DFT results

| Crystal | Space group | Theory | Aluminum electric field gradient (V_zz) [×10²¹ V/m²] | η of the EFG at Al | Magnitude of the Al quadrupole coupling constant [MHz] | Highest nuclear quadrupole resonance frequency of aluminum [MHz] | Carbon electric field gradient (V_zz) [×10²¹ V/m²] | η of the EFG at C |
|---|---|---|---|---|---|---|---|---|
| V₄AlC₂P | P-6m2 | r2SCAN | -3.65 | 0.00 | 12.9 | 3.88 | 0.18 | 0.00 |